Computed values

r2SCAN meta-GGA predicts that Zr2TaB6 [P6/mmm] has a rigidity modulus of 225 GPa and a tensile modulus of 527 GPa.
r2SCAN+rVV10 predicts that Sc6ReO12 [R-3] has a rigidity modulus of 72 GPa and a tensile modulus of 191 GPa.